{"compound": "orthorhombic Al3Cu3ZrSc2", "space_group": "Amm2", "method": "r2SCAN", "electrons per atom (filled shells, Al 3p)": 2.7, "band centre from the Fermi level (filled shells, Al 3p) [eV]": -2.82}
{"compound": "hexagonal CuSc4C2Sb", "space_group": "P-6m2", "method": "r2SCAN", "electrons per atom (filled shells, Sc 3d)": 1.8, "electrons per atom (filled shells, Cu 3d)": 9.7, "band centre from the Fermi level (filled shells, Cu 3d) [eV]": -3.12, "electrons per atom (filled shells, C 2p)": 3.5, "band centre from the Fermi level (filled shells, C 2p) [eV]": -2.17, "electrons per atom (filled shells, Sb 5s)": 1.7}